Calculations on the reaction SiMe3(NMe2) → SiMe3* + NMe2* (opening one of the surface's Si-O bonds; SiMe3(NMe2) = (dimethylamino)trimethylsilane) on amorphous SiO2 surface with 4.1 F atoms per nm² (1.45 nm² supercell, gas pressure 10 Pa) with transition-state theory on ωB97M-V//r2SCAN+rVV10 (remark: r2SCAN+rVV10 missed its lab check on sticking probabilities; an unconfirmed saddle; one patch of a glass that a learned potential made; the slab has a lower form; with estimated vibrations) yield a log10(net TOF / s⁻¹) at 150 °C, without competing reactions of -8.2, a log10(net TOF / s⁻¹) at 250 °C, without competing reactions of -7.3, a log10(net TOF / s⁻¹) at 350 °C, without competing reactions of -6.7 and a log10(net TOF / s⁻¹) at 450 °C, without competing reactions of -6.7. With transition-state theory on optB88-vdW//r2SCAN+rVV10, we obtain for the reaction pyrrole → NC4H4* + H* (by N-H scission) on a-Al2O3 with a surface OH coverage of 7.2 per nm² (1.11 nm² supercell, gas pressure 10 Pa) (remark: r2SCAN+rVV10 missed its lab check on sticking probabilities; includes a surface proton's move; one patch of a glass that a learned potential made; the product can fall back, so it assumes a further step that takes 1 s; the slab has a lower form; with estimated vibrations) a log10(net TOF / s⁻¹) at 150 °C, without competing reactions of -19.6, a log10(net TOF / s⁻¹) at 250 °C, without competing reactions of -18.5, a log10(net TOF / s⁻¹) at 350 °C, without competing reactions of -17.7 and a log10(net TOF / s⁻¹) at 450 °C, without competing reactions of -17.2. Calculations on the reaction [C2H5O]* + RuCp2 → C5H5* + [C2H5O]Ru(C5H5) (RuCp2 = bis(cyclopentadienyl)ruthenium) at a full inhibitor layer of ethanol (bound by EtOH → C2H5O* + ½ H2; 6.7 per nm²), less one molecule per cell, on bare TiN(100) (1.78 nm² cell, gas at 10 Pa) with transition-state theory on optB88-vdW//r2SCAN+rVV10 (remark: not checked against measurements; a lower path may exist; from a constrained structure, not a true saddle; its electronic state is in doubt; the final products' energy is unknown; with estimated vibrations) yield a log10(net TOF / s⁻¹) at 150 °C, without competing reactions of -45.2, a log10(net TOF / s⁻¹) at 250 °C, without competing reactions of -36.5 and a log10(net TOF / s⁻¹) at 350 °C, without competing reactions of -30.6. Calculations on the reaction Hf(NMe2)4 → Hf(NMe2)3* + NMe2* (Hf(NMe2)4 = tetrakis(dimethylamido)hafnium) at a full inhibitor layer of (dimethylamino)trimethylsilane (bound by SiMe3(NMe2) → SiC5H14N* + ½ H2; 2.0 per nm²) on bare W(110) surface (1.48 nm² supercell, gas pressure 10 Pa) with transition-state theory on optB88-vdW//r2SCAN+rVV10 (remark: not checked against measurements; an unconfirmed saddle; other bonds change too; the inhibitors move aside, over an unknown barrier; the product can fall back, so it assumes a further step that takes 1 s; with estimated vibrations) yield a log10(net TOF / s⁻¹) at 150 °C, without competing reactions of -29.7, a log10(net TOF / s⁻¹) at 250 °C, without competing reactions of -27.8 and a log10(net TOF / s⁻¹) at 350 °C, without competing reactions of -26.5.